DFT results

LC-ωPBE-D3(BJ)/SMD//B3LYP-D4 gives Zr–O bond cleavage by H3PO4 in the zirconium silicate cluster model Zr(OH)3-OSi(OH)3 in aqueous solution (3 further explicit waters, etchant at 1 mol/L, a path on which the metal first binds the new group) (remark: this method missed its lab check; in ωB97M-V/SMD it lies below a neighboring minimum, so is no barrier from that side; includes the metal's uptake of water; the metal may hold too few waters; forms with a further bridge, which can be much lower, were left out) a Gibbs energy of the second transition state relative to the separated reactants (2 H transfers, 25 °C) of -50.3 kJ/mol.

LAK on r²SCAN geometries predicts that an O atom (neighbours Ga at 1.91 Å (which has 5 O), Zn at 2.01 Å (4 O), In at 2.17 Å (5 O), In at 2.21 Å (5 O); 2.6 Å from the defect) at an O vacancy (charge +2; the missing O was bonded to 2 In, 1 Ga and 1 Zn; nearest metals In at 2.3 Å, Zn at 2.4 Å, In at 2.5 Å, Ga at 2.8 Å and Zn at 3.3 Å) in a-InGaZnO4 (remark: such values missed their lab check; a learned potential made the glass) has a quadrupole coupling C_Q of ¹⁷O of 2.50 MHz and a field-gradient asymmetry η of 0.12.

r2SCAN gives the Cl_O defect in a-In-Zn-O (In/Zn = 1/3) (at an O site originally bonded to Zn at 1.97 Å, Zn at 1.99 Å, Zn at 2.06 Å, In at 2.22 Å, Fermi level at the conduction band minimum, against ½Cl2 and ½O2) (remark: a learned potential made the glass; not checked against measurements; one site in one model) a formation energy (charge +1) of 0.89 eV.

r²SCAN+rVV10 predicts that In on Sn's site beside a vacancy of S in free-standing monolayer 1T-SnS2 (remark: not checked against measurements) has a binding energy (positive if they attract) (between neutral defects) of 1.49 eV.

r²SCAN + Boltzmann transport gives Heusler ScCu2In [#225] (remark: this method missed its lab check) a phonon-limited resistivity at 295 K of 14.0 μΩ cm, a phonon-limited resistivity at 373 K of 17.8 μΩ cm and a phonon-limited resistivity at 673 K of 31.8 μΩ cm.

r2SCAN gives a-InGaZnO (In:Ga:Zn = 2:1:2) with one O atom replaced by F (at an O site originally bonded to Ga at 1.90 Å, In at 2.04 Å, In at 2.11 Å) (remark: a learned potential made the glass; not checked against measurements; one site in one model; in a larger cell the conduction band may take its electrons) a transition level below conduction band (+1/-1) of -0.99 eV.

ωB97X-D3(BJ) predicts that gaseous ZrO(OH)2⁻ (doublet, anion of: dihydroxooxozirconium) has a Hirshfeld charge on the Zr atom of 0.24 e, a Hirshfeld charge on the lone O on the central Zr of -0.60 e, a Hirshfeld charge on each hydroxo ligand of -0.32 e, a Hirshfeld spin population on the Zr atom of 0.97, a Hirshfeld spin population on the lone O on the central Zr of 0.00 and a Hirshfeld spin population on each hydroxo ligand of 0.01.

transition-state theory on rev-vdW-DF2//r²SCAN+rVV10 predicts that (dimethylamino)dimethyl(3,3,3-trifluoropropyl)silane adsorbed on methylated amorphous SiO2 (a model of SiOCH), with 2.8 Si-CH3 and 1.4 OH per nm² (1.45 nm² cell) (remark: not checked against measurements; one patch of a glass that a learned potential made; the slab may have a lower form) has a Arrhenius activation energy of molecular desorption (250 °C) of 0.78 eV, a log10 of the rate constant of molecular desorption in s⁻¹ (150 °C) of 9.5, a log10 of the rate constant of molecular desorption in s⁻¹ (250 °C) of 11.3 and a log10 of the rate constant of molecular desorption in s⁻¹ (350 °C) of 12.5.

PBEsol gives anatase TiO2 with 1 La for Ti and 1 F for O in 8 formula units (lowest arrangement found, stress-free, space group P1, the ideal anatase cell's axes a ≤ b) (remark: not checked against measurements; functionals give different space groups; the cell is polar, so this may be a frozen ferroelectric's response; includes local shifts around the defects) an ionic polarization from formal charges of 6.9 μC/cm².

scalar-relativistic r²SCAN gives a single gas-phase pair of neutral Zr and Rh atoms (lowest electronic state found, classical scattering by the repulsive part of the potential, by centre-of-mass energy) (remark: not checked against measurements) a momentum-transfer cross section (at 100 eV) of 4.42 Å², a momentum-transfer cross section (at 300 eV) of 2.98 Å², a momentum-transfer cross section (at 1000 eV) of 1.75 Å² and a momentum-transfer cross section (at 3000 eV) of 0.928 Å².

PBE0-D3(BJ)//ωB97X-D3(BJ) gives the YBr⁻ + O dissociation channel of electron attachment to an isolated YOBr molecule (remark: not checked against measurements) a thermochemical threshold energy at 0 K of 5.90 eV.

LAK on r²SCAN geometries predicts that an O atom (bonded to 2 In, 1 Ga and 1 Zn at 1.91 to 2.30 Å) in amorphous In-Ga-Zn-O (In:Ga:Zn = 1:1:4) (defect-free, quenched sample 4) (remark: such values missed their lab check; a learned potential made the glass; the sign means little, as η is near 1) has a quadrupole coupling C_Q of ¹⁷O of -2.59 MHz.

ωB97M-V//r²SCAN+rVV10 predicts that the reaction ZrCp(NMe2)3 → Zr(C5H5)(NMe2)2* + NMe2* (ZrCp(NMe2)3 = (cyclopentadienyl)tris(dimethylamido)zirconium) on a-HfO2 (6.7 OH/nm²) (1.19 nm² cell) (remark: r2SCAN+rVV10 missed its lab check on barriers; a lower path may exist; includes a rearrangement of the surface; one patch of a glass that a learned potential made; the saddle may be that of another motion) has an activation barrier (from the adsorbed state) of 1.58 eV.

r²SCAN + T-matrix and Boltzmann transport gives Fe on B's site in cubic BAs [F-43m] (neutral, 1 unpaired electron, 1e20 defects/cm³, 300 K, relaxation-time approximation) (remark: this method missed its lab check; leaves out scattering by the defect's spin or reorientation; rough, as its spin state depends on the k-points) a phonon frequency (below which 50% of the heat is carried) of 5.4 THz and a phonon mean free path (below which 50% of the heat is carried) of 71 nm.

r²SCAN+rVV10//rev-vdW-DF2 predicts that the loss of one H atom from adsorbed PH3 to the Al/Ni-terminated NiAl(110) surface, leaving PH2* and H* (remark: not checked against measurements) has a reaction energy (each species adsorbed separately) of -0.53 eV.

detailed balance with unit sticking on rev-vdW-DF2 gives the CH3NH2 adsorbate on Ir(111) (remark: this method missed its lab check on binding energies) a log10 of the desorption rate constant in s⁻¹ (200 °C) of 1.7, a log10 of the desorption rate constant in s⁻¹ (300 °C) of 4.3 and a log10 of the desorption rate constant in s⁻¹ (400 °C) of 6.1.

PBE0-D3(BJ)//ωB97X-D3(BJ) predicts that the gas-phase ion-pair formation e⁻ + RhCp(CO)2 → RhCp(CO)⁻ + CO⁺ + e⁻ (remark: not checked against measurements) has a thermochemical threshold energy at 0 K of 14.91 eV.

r²SCAN-D4//ωB97X-D3(BJ) predicts that gaseous MoCl2(OH)⁺ (triplet, cation of: dichloro(hydroxo)molybdenum) (remark: the singlet is spin-contaminated, so the true gap is probably about twice this) has an electronic energy of the singlet relative to the triplet of 0.22 eV.

transition-state theory on HSE06-D3(BJ)//r²SCAN+rVV10 predicts that the etch step (*Si)(*SiH)SiF2 + H2O(g) → (*SiH)SiF2(OH) + *SiH (H2O breaking the Si-Si back bond; once the site has reacted with 1 HF) on H-terminated Si(110) (one H per surface Si atom) (1.25 nm² cell) (remark: r2SCAN+rVV10 missed its lab check on barriers; a higher saddle may lie on the way) has a log10 of the rate of crossing the barrier in s⁻¹ (from the gas at 1 Torr, per free site, 25 °C) of -9.7, a log10 of the rate of crossing the barrier in s⁻¹ (from the gas at 1 Torr, per free site, 250 °C) of -4.7, a log10 of the rate of crossing the barrier in s⁻¹ (from the gas at 1 Torr, per free site, 600 °C) of -1.9, a log10 of the rate constant of crossing the barrier in s⁻¹ (from the adsorbed state, 25 °C) of -3.4 and a log10 of the rate constant of crossing the barrier in s⁻¹ (from the adsorbed state, 250 °C) of 2.6.

RPBE//rev-vdW-DF2 gives the elementary step SiH3F* + * → SiH2F* + H* on tetragonal MoSi2(112) with Si termination (remark: not checked against measurements) a reaction energy (each species adsorbed separately) of -1.06 eV.

PBEsol gives hexagonal intermetallic LaAg3Al2 [#191] (r2SCAN structure) a ballistic conductance per area (across the (0001) plane) of 0.562 ×10¹⁵ S/m², a ballistic conductance per area (across the (10-10) plane) of 0.447 ×10¹⁵ S/m², a ballistic conductance per area (across the (11-20) plane) of 0.459 ×10¹⁵ S/m² and a ballistic conductance per area (across the (10-11) plane) of 0.569 ×10¹⁵ S/m².

r²SCAN + transition-state theory with r²SCAN vibrations gives the Li adatom on Al/Li-terminated L12 Al3Li(110) (top atoms shifted to the lowest form found in the cut's own cell) (remark: this method missed its lab check on pure metals' adatoms; this form of the face wouldn't be stable in equilibrium) a log10 of the defect's own diffusion coefficient in cm²/s at 300 °C (along [001]) of -6.6.

r2SCAN predicts that an O atom (bonded to 4 In; 3.38 Å from the defect) at an O vacancy holding one H (charge +1; as H on metal; the missing O was bonded to 4 In; nearest metals In at 2.0 Å, In at 2.3 Å, In at 2.6 Å, In at 2.7 Å and Ga at 3.4 Å) in amorphous In-Ga-Zn oxide (In:Ga:Zn = 10:1:1) (remark: such values missed their lab check; a learned potential made the glass) has a quadrupole coupling C_Q of ¹⁷O of 3.28 MHz and a field-gradient asymmetry η of 0.73.

transition-state theory on r²SCAN+rVV10 (no better than guessing on published processes) gives the initial uptake of tricarbonyl(trimethylenemethane)ruthenium after the inhibitor acetylacetone (enol) (100 Pa; a layer with a one-molecule gap in each cell wherever it stays) on bare W(110) versus amorphous SiO2 with 4.1 OH per nm² (precursor at 10 Pa) (remark: this method missed its lab check on sticking probabilities; first steps on ideal surfaces, not a film's selectivity; one patch of a glass that a learned potential made; the reference surface relaxed to a lower form; the slab has a lower form; this approach missed its lab check on selectivity; uptake on W(110) may be too high) a log10 of the uptake rate on W(110) over that on SiO2 (150 °C) of 7.6.

HSE06 + Boltzmann transport with a constant relaxation time predicts that tetragonal lutetium magnesium germanide Lu2MgGe2 [#127] (r2SCAN structure) (remark: the same calculation in r2SCAN missed its lab check on Hall coefficients for a constant mean free path) has an ordinary weak-field Hall coefficient at 295 K (negative if electron-like) (field along a) of -2.50 ×10⁻¹⁰ m³/C, an ordinary weak-field Hall coefficient at 295 K (negative if electron-like) (field along c) of 14.8 ×10⁻¹⁰ m³/C and an ordinary weak-field Hall coefficient at 295 K (negative if electron-like) (averaged over directions) of 3.29 ×10⁻¹⁰ m³/C.

r²SCAN+rVV10 gives a germanium dangling bond with three silicon neighbors near the interface between SiO2 and relaxed Si0.75Ge0.25(001) (0.5 Å into the Si0.75Ge0.25 from interface 2, total charge 0, reaction: Ge• + H2 → Ge-H + H) (remark: one path at one site in one model; the end was held apart, and is no minimum; a doubtful saddle; no saddle lies above both ends; the same calculation in HSE06 missed its lab check) a reverse barrier of 0.00 eV.

rev-vdW-DF2 predicts that Al(C2H5)Cl adsorbed on Al/Ir-terminated IrAl(110) has a net Bader charge on the adsorbate of 0.54 e, a work function change on adsorption (one adsorbate per 1.02 nm²) of -0.06 eV and a highest harmonic wavenumber of the adsorbate of 2966 cm-1.

r2SCAN predicts that the interface between fcc Ir(111) and CsCl-type RuSi(110) (listed from the bottom up, matched at 13:7 surface cells, strained by up to 1%, close-packed rows parallel) (remark: an idealized interface) has an interlayer spacing (between the lower Ir and the upper RuSi) of 2.20 Å, a shortest Ir-Si distance (between the lower Ir and the upper RuSi) of 2.44 Å and a shortest Ir-Ru distance (between the lower Ir and the upper RuSi) of 2.66 Å.

PBEsol gives P diffusing interstitially in zinc blende gallium arsenide [#216] (path: the lowest for long-range travel, charge -1) a migration barrier of 0.77 eV.

r²SCAN+rVV10 gives MoO2Cl2 adsorbed on a full inhibitor layer of HCOOH (bound by HCOOH + OH* → CHO2* + H2O; 4.5 per nm²), less one molecule per cell, on a-Al2O3 (7.2 OH/nm²) (1.11 nm² cell) (remark: one patch of a glass that a learned potential made; the slab has a lower form) a shortest distance from the molecule's O to the surface's Al of 2.04 Å, a height of the precursor's Mo above the undisturbed layer's top heavy atom of 0.5 Å and a net Bader charge of the adsorbed molecule of -0.02 e.

RPBE on r²SCAN geometries predicts that Mg substituting for W (Mg_W) in hexagonal WC (tungsten carbide) [#187] (remark: not checked against measurements; may not be converged with the cell's size) has a solution energy (against bulk Mg and bulk W) of 3.94 eV.

DD-RSH-CAM predicts that interstitial Cr (Cr_i) in t-zirconia (remark: a lower state may be missing; a further charge may be stable; this method missed its lab check) has a highest stable charge of 5 e and a lowest stable charge of 0.00 e.